- monoclinic Cu7Zn (space group P2/m, no. 10): r2SCAN+rVV10 mean density of states in a window of roughly ±0.4 eV centred on EF 0.294 states/eV per atom